* a-SiO2 slab with 4.1 surface OH per nm², RuO4 adsorbed on a full inhibitor layer of benzotriazole (bound by benzotriazole + OH* → C6H4N3* + H2O; 2.1 per nm²), less one molecule per cell,, 1.45 nm² cell: transition-state theory on optB88-vdW//r²SCAN+rVV10 (remark: not checked against measurements; one patch of a glass that a learned potential made; the reference layer relaxed to a lower form; the slab has a lower form; with estimated vibrations) Arrhenius Ea for molecular desorption at 250 °C 0.46 eV, lg(k_des/s⁻¹), molecular desorption, T = 150 °C 9.9, lg(k_des/s⁻¹), molecular desorption, T = 250 °C 11.0, lg(k_des/s⁻¹), molecular desorption, T = 350 °C 11.7